Simulation summary

Ag3CuIn4Te8 in P-4 by revTPSS (remark: doubtful: it includes the strain energy of another functional's geometry) -> formation energy -0.17 eV per atom
Sc5Ni in C2/m by MS-B86bl (remark: doubtful: it includes the strain energy of another functional's geometry) -> formation energy -0.11 eV per atom
La2RuTiO6 in P4/mmm, #123 by AM05 (remark: doubtful: it includes the strain energy of another functional's geometry) -> formation energy -2.61 eV per atom
IrCoAl2 in P4/mmm, #123 by RPA@PBEsol (remark: doubtful: it includes the strain energy of another functional's geometry) -> formation energy -0.75 eV per atom
sodium trichlorostannate (NaSnCl3) in Pm, #6 by SOGGA -> formation energy -1.30 eV per atom
Pt2CuAl in Pmmm by DFT-r2SCAN -> formation energy -0.74 eV per atom
Y2AsSb in P-3m1 by SOGGA (remark: doubtful: it includes the strain energy of another functional's geometry) -> formation energy -1.27 eV per atom
NiWAs2 in P63/mmc, #194 by r²SCAN+rVV10 -> formation energy -0.16 eV per atom